1. PdS1.5Se0.5 (Pbca, orthorhombic), random solid solution: r2SCAN+rVV10 volume 19.9 Å³/atom
2. m-HfO2, sulfur-for-oxygen substitution adjacent to an oxygen interstitial (S_O–O_i): DFT-HSE06 (remark: S_O–O_i(0) has rearranged away from the named sites) net spin moment (charge 0) 0 μB
3. ferroelectric LiO3Ta (R3c, rhombohedral), nitrogen interstitial (N_i): r2SCAN with HSE06 band edges emission width at 300 K (electron capture at charge +3) 0.88 eV
4. B2Co3Tb (0001) (P6/mmm, hexagonal), terminated by TbB2 over 3 Co: DFT-r2SCAN work function 2.93 eV